| compound | symmetry | system | method | remark | result |
|---|---|---|---|---|---|
| Ni | Fm-3m | W migration by the vacancy mechanism, path: the lowest for long-range travel, on Ni's site, paired with a vacancy of Ni | PBEsol | the same calculation in RPBE missed its lab check | migration volume (positive if pressure raises the barrier) -0.5 Å³; lowest slope of migration energy vs. tensile biaxial strain in the (111) plane among hop orientations -13 meV/%; maximum ∂Em/∂ε_biax over orientations, (111) plane, tensile strain positive 33 meV/%; (∂Em/∂ε)_min over orientations, uniaxial stress along [100], tension positive -83 meV/%; max. dE_m/dε over orientations (uniaxial stress ∥ [100], tensile ε > 0) 45 meV/% |
| tungsten | - | tungsten-vacancy-assisted migration of tungsten-site nickel, path: the lowest for long-range travel | RPBE | the same calculation in PBEsol missed its lab check | migration volume (positive if pressure raises the barrier) 0.1 Å³; lowest slope of migration energy vs. tensile biaxial strain in the (110) plane among hop orientations -54 meV/%; maximum ∂Em/∂ε_biax over orientations, (110) plane, tensile strain positive 37 meV/%; (∂Em/∂ε)_min over orientations, uniaxial stress along [100], tension positive -11 meV/%; max. dE_m/dε over orientations (uniaxial stress ∥ [100], tensile ε > 0) 4 meV/% |
| wurtzite beryllia | P6₃mc | beryllium-vacancy-assisted migration of beryllium-site gallium, path: the lowest for long-range travel within one plane, charge -1 | HSE06 | a rival form or path lies close; not checked against measurements | migration volume (positive if pressure raises the barrier) 2.6 Å³; biaxial strain sensitivity of the activation energy for migration, (001) plane, tension positive 19 meV/%; (∂Em/∂ε)_min over orientations, uniaxial stress along [100], tension positive 0 meV/%; max. dE_m/dε over orientations (uniaxial stress ∥ [100], tensile ε > 0) 16 meV/% |
| indium(III) phosphide | - | gallium diffusing interstitially, path: the lowest for long-range travel, charge +1 | HSE06 | the same calculation in r2SCAN missed its lab check | migration volume (positive if pressure raises the barrier) 2.6 Å³; biaxial strain sensitivity of the activation energy for migration, (001) plane, tension positive -10 meV/%; (∂Em/∂ε)_min over orientations, uniaxial stress along [110], tension positive -40 meV/%; max. dE_m/dε over orientations (uniaxial stress ∥ [110], tensile ε > 0) 30 meV/% |